First-principles data

[PBEsol with spin-orbit coupling] an α-In2Se3-type monolayer of In2S3, at -4% biaxial strain, relaxed from a polar start, fourfold metal below and sixfold above (remark: not checked against measurements; another form is lower than the polar one): VB edge position at Γ relative to E_vac on the upper side = -6.717 eV, zone-center conduction-band minimum (CBM) measured from the upper-surface vacuum level = -5.570 eV
[optB88-vdW//r2SCAN+rVV10] amorphous SiO2 with 4.1×10¹⁴ OH/cm², reaction O-H* + Ru(EtCp)(dmpd) → O-Ru(EtCp)* + Hdmpd (Ru(EtCp)(dmpd) = (2,4-dimethylpentadienyl)(ethylcyclopentadienyl)ruthenium) at a full inhibitor layer of (dimethylamino)trimethylsilane (bound by SiMe3(NMe2) + H* → SiC3H9* + C2H7N; 2.8 per nm²), less one molecule per cell,, lateral cell area: 1.45 nm² (remark: not checked against measurements; one patch of a glass that a learned potential made; the slab has a lower form; the top may be a constrained point on the way into the layer): apparent barrier (transition state vs. separated reactants) = 0.79 eV, transition-state destabilization by the inhibitor (positive if raised), inhibited minus uninhibited surface at their respective best sites = 1.62 eV